Calculated properties

trigonal C4 Hf1 Sn1 Zr2 [P3m1] by DFT (r2SCAN) => harmonic average of the effective mass of holes over crystal directions 1.131 m₀
tetragonal Ca4 Mg1 O5 [I4/m] by N12 => harmonic average of the effective mass of holes over crystal directions 0.915 m₀
orthorhombic Cr1 Ga1 S3 [Cmc21] by r2SCAN+rVV10 => harmonic average of the effective mass of holes over crystal directions 1.759 m₀, ω_max(Γ) of the simulation cell 415.7 cm-1, maximum local spin moment 2.891 μ_B
tetragonal Be2 Li2 P1 Sb1 [P4mm] by PBEsol+D3 => harmonic average of the effective mass of holes over crystal directions 0.273 m₀
orthorhombic O4 Zn2 Zr1 [Imma] by PBEsol+U => harmonic average of the effective mass of holes over crystal directions 1.333 m₀
monoclinic Al1 Ga1 S3 [Cc] by DFT (LDA) => harmonic average of the effective mass of holes over crystal directions 1.364 m₀
cubic Li3 Na1 S4 Ti1 [P-43m] by DFT (r2SCAN) => harmonic average of the effective mass of holes over crystal directions 1.819 m₀
trigonal K1 Li1 Mg1 Te2 [P3m1] by WC => harmonic average of the effective mass of holes over crystal directions 0.622 m₀
orthorhombic Cd1 S3 Te2 Zn4 [Imm2] by DFT-PBEsol => harmonic average of the effective mass of holes over crystal directions 0.505 m₀, G_H 24.87 GPa, Young's modulus (Voigt–Reuss–Hill average) 65.79 GPa, ν (Hill average) 0.323, polycrystalline longitudinal sound velocity 4.306 km/s
orthorhombic Cd2 Mg1 S2 Te1 [Imm2] by DFT-PBEsol (remark: doubtful) => harmonic average of the effective mass of holes over crystal directions 0.551 m₀
monoclinic Cl2 Cs1 Hf1 I4 Rb1 [Cm] by hybrid DFT (HSE06) => harmonic average of the effective mass of holes over crystal directions 1.443 m₀, ω_max(Γ) of the simulation cell 290.0 cm-1, ΔE_mix vs. C2/m Rb2HfCl2I4 and C2/m Cs2HfCl2I4 0.979 meV/atom
orthorhombic H3 Na2 Rb1 [Immm] by DFT (LDA) (remark: doubtful) => harmonic average of the effective mass of holes over crystal directions 1.458 m₀
hexagonal Ca3 O9 Sr1 Ta2 [P63/m] by DFT (r2SCAN) => harmonic average of the effective mass of holes over crystal directions 2.770 m₀, ω_max(Γ) of the simulation cell 814.8 cm-1
trigonal O2 S1 Sc2 [P-3m1] by TASK => harmonic average of the effective mass of holes over crystal directions 0.769 m₀
Ag2HgCl2Br2 [C2] by SCAN => harmonic average of the effective mass of holes over crystal directions 1.509 m₀
Cd2Zn2STe3 [Pmm2] by DFT (LDA) => harmonic average of the effective mass of holes over crystal directions 0.163 m₀
monoclinic ordered SiTe0.5S1.5 [Cm] by DFT (LDA) => harmonic average of the effective mass of holes over crystal directions 1.556 m₀, ω_max(Γ) of the simulation cell 587.0 cm-1
hexagonal Ag1 O2 Sc1 [P63/mmc], +0.5% biaxial strain in the (0001) plane by vdW-DF-cx => harmonic average of the effective mass of holes over crystal directions 1.776 m₀, strain energy 0.500 meV/atom, mean in-plane normal stress in the tension-positive convention 1.151 GPa
monoclinic Al1 B2 Ga1 N4 [Pm] by DFT (LDA) => harmonic average of the effective mass of holes over crystal directions 0.786 m₀
tetragonal Ag1 Nb1 O4 Rb2 [I-42m] by DFT-PBEsol => harmonic average of the effective mass of holes over crystal directions 1.929 m₀
monoclinic Br3 F1 H1 Li5 [Cm] by DFT (r2SCAN) (remark: doubtful) => harmonic average of the effective mass of holes over crystal directions 0.896 m₀
rhombohedral Al2 C1 N1 O1 Y1 [R-3m] by DFT (r2SCAN) => harmonic average of the effective mass of holes over crystal directions 0.452 m₀
monoclinic Cs3 La3 S3 Se1 Te2 [Cm] by BEEF-vdW => harmonic average of the effective mass of holes over crystal directions 0.825 m₀
cubic As1 Ba2 O6 Sc1 [Fm-3m] by LMBJ (remark: doubtful) => harmonic average of the effective mass of holes over crystal directions 1.570 m₀
RbPCl3F [P1] by hybrid DFT (HSE06) (remark: doubtful) => harmonic average of the effective mass of holes over crystal directions 4.818 m₀
MgAg2SiS4 [P-42m] by MGGAC => harmonic average of the effective mass of holes over crystal directions 1.184 m₀
RbMgBi [P4/nmm] by BLYP (remark: doubtful: the gap is so narrow that the bands may be inverted) => harmonic average of the effective mass of holes over crystal directions 0.452 m₀
rhombohedral As1 Ir4 Sb3 Se4 [R3] by DFT (r2SCAN) => harmonic average of the effective mass of holes over crystal directions 0.410 m₀, ω_max(Γ) of the simulation cell 249.5 cm-1, ΔE_mix vs. P213 IrSbSe and P213 IrAsSe 21.71 meV/atom
monoclinic Mg1 O3 Si1 [C2/m] by DFT-PBEsol => harmonic average of the effective mass of holes over crystal directions 2.542 m₀, G_H 84.71 GPa, Young's modulus (Voigt–Reuss–Hill average) 210.6 GPa, ν (Hill average) 0.243, polycrystalline longitudinal sound velocity 8.662 km/s [measured: Mg1 O3 Si1 (orthorhombic): Poisson's ratio 0.216 (single crystal, 298 K, Hill average from single-crystal elastic constants, Brillouin scattering); Mg1 O3 Si1 (perovskite): shear modulus 175 GPa (aggregate average, Brillouin spectroscopy); Mg1 O3 Si1 (perovskite, Pnma): longitudinal speed of sound 10.94 km/s (298 K); Mg1 O3 Si1 (phase not stated): Young's modulus 90 GPa (ceramic)]
tetragonal Ag1 Na2 O4 P1 [I-42m] by DFT-PBEsol => harmonic average of the effective mass of holes over crystal directions 1.738 m₀, G_H 21.37 GPa, Young's modulus (Voigt–Reuss–Hill average) 57.93 GPa, c11 94.62 GPa, c12 64.81 GPa
tetragonal Cs1 Na2 Rb1 S2 [P4mm] by SOGGA11 (remark: doubtful) => harmonic average of the effective mass of holes over crystal directions 1.904 m₀
trigonal Ca2 N2 Sr1 [P-3m1] by EV93 => harmonic average of the effective mass of holes over crystal directions 1.546 m₀